DFT results

| compound | space group | case | functional | remark | average volume per atom [Å³/atom] |
|---|---|---|---|---|---|
| monoclinic Sn2GeSe2S | Cm | - | DFT (PBEsol) | - | 24.0 |
| rhombohedral Ca2SeTe | R3m | - | PET-OMAD-S (machine-learned potential) | - | 28.4 |
| tetragonal Rb2TiBr4Cl2 | I4/mmm | - | DFT (PBEsol) | - | 30.0 |
| tetragonal Cu4ZnGe2 | P4/mmm | - | PET-OMat-S (machine-learned potential) | - | 14.4 |
| GeSi7C2 | R3m | at 4 GPa | GFN1-xTB (tight binding) | - | 17.3 |
| rhombohedral BaRh2Sn | R-3m | -1.5% axial strain in the [0001] direction | DFT (r2SCAN) | - | 25.0 |
| orthorhombic ZrSSe | Pnma | - | DFT (PBEsol) | - | 20.9 |
| Ca2MgZn3 | R-3m | - | AM05 | - | 20.3 |
| monoclinic K3In2I5 | C2/m | - | PET-MAD-S 1.6 (machine-learned potential) | - | 43.7 |
| orthorhombic Sr2ZnAsBi | Cmc2_1 | - | DFT (PBEsol) | - | 30.0 |
| monoclinic Cd5ZnSe4Te2 | Cm | - | CAM-B3LYP | - | 30.1 |
| CuZn2Al | Pmmn | - | PET-OMAD-S (machine-learned potential) | doubtful: it relaxed to a cell whose proportions differ from the given one's by over 8% | 13.5 |
| triclinic CuAgAl2C2O2Cl8 | P1 | - | rVV10 | - | 23.5 |
| tetragonal Y6Co4NiPd | I4/mmm | - | SevenNet-0 (machine-learned potential) | - | 19.4 |
| trigonal InAl3Sb2P2 | P3m1 | +1% axial strain in the [1-100] direction | DFT (PBEsol) | - | 26.0 |
| monoclinic TlAuI2 | C2/m | - | TPSS | - | 44.2 |